Compound	Space group	Case	Theory	Remark	Isotropic ⁶⁹Ga hyperfine coupling a [MHz]	Axial ⁶⁹Ga hyperfine coupling b (A∥ = a + 2b) [MHz]
beta-gallium oxide	C2/m, monoclinic	N substituting for O next to N substituting for O (N_O–N_O), charge +1, spin 1/2, on the O site with 3 Ga at a mean 1.87 Å and the O site with 3 Ga at a mean 1.87 Å, about C2h symmetry, nucleus: Ga with 4 O at 1.83 to 1.86 Å, 4.16 Å from the atom with the most spin, mean of 4 alike	DD-PBE0 on HSE06 geometries	this charge is never the stable one; the isotropic part lacks core polarization	-2.59	0.19
gallium nitride (GaN)	-	Cr substituting for Ga (Cr_Ga), charge +1, spin 1, about C3v symmetry, nucleus: Ga with 4 N at 1.94 to 1.96 Å, 6.07 Å from the atom with the most spin, mean of 6 alike	hybrid DFT (HSE06)	the isotropic part lacks core polarization	0.75	0.08
IGZO (InGaZnO4)	P2/m, monoclinic	Sn substituting for In next to a vacant In site (Sn_In–Va_In), Ga and Zn ordered in rows, charge -1, spin 1/2, on the In site with 6 O at a mean 2.19 Å and the In site with 6 O at a mean 2.19 Å, about C1 symmetry, nucleus: Ga with 5 O at 1.87 to 2.16 Å, 4.8 Å from the atom with the most spin	r²SCAN on HSE06 geometries	the isotropic part lacks core polarization; in a test radical the isotropic part was over 25% off the all-electron value	-7.62	0.31